PBEsol gives CdRuF<sub>6</sub> (space group R-3) a C<sub>13</sub> of 21.48 GPa, a C<sub>33</sub> of 54.43 GPa, a C<sub>44</sub> of 24.06 GPa, a maximum atom-resolved spin moment of 1.260 μB, a VRH Poisson's ratio of 0.240 and a longitudinal wave velocity of the polycrystalline aggregate of 2.867 km s⁻¹. PBEsol gives lithium arsenate (space group I-42m) a V/N of 10.4 Å³ per atom. WC predicts that Fe2GaV (space group Fm-3m) (-1.5% biaxial strain in the (001) plane) has a theoretical E<sub>g</sub> of 0.00 eV. r2SCAN predicts that Sr<sub>2</sub>ZnCd<sub>3</sub>Al<sub>2</sub>Si<sub>2</sub> (space group C2) has an average nearest-neighbor distance around Sr (CN = 16) of 3.487 Å. r²SCAN50 gives B3PN2 (space group Cmcm) (remark: doubtful: the cells may differ in a second way, such as a distortion that only some of them made, so their differences needn't come from the stated change) a theoretical E<sub>g</sub> of 3.73 eV. PBEsol gives Ta4Al2CN (space group P-3m1) a bulk modulus K of 214 GPa. LDA predicts that InAl<sub>3</sub>Te<sub>4</sub> (space group P6<sub>3</sub>mc) has a directional harmonic mean hole mass ⟨1/m<sub>h</sub>*⟩⁻¹ of 0.286 mₑ. r2SCAN predicts that RbAuC<sub>2</sub> (space group P4/mmm) (-4.5% axial strain in the [001] direction) has a V/N of 25.0 Å³ per atom. r²SCAN-L predicts that antiperovskite Ni<sub>3</sub>ZnC has an electronic density of states near the Fermi level (within about 0.2 eV) of 0.956 states/eV per atom. r2SCAN predicts that Sc<sub>6</sub>O (space group P-31m) has a lattice parameter a of 5.703 Å, a c lattice constant of 5.218 Å, a volumetric mass density of 3.229 g/cm³ and a mean nearest-neighbour distance of 2.241 Å. LDA gives Hf<sub>2</sub>Zr<sub>2</sub>C (space group P-3m1) a V/N of 18.1 Å³ per atom. PBEsol predicts that Lu<sub>3</sub>CuO<sub>6</sub> (space group P-1) (+3% axial strain in the [100] direction) has a strain energy of 5.372 meV per atom and a uniaxial stress σ (positive in tension) of 4.664 GPa.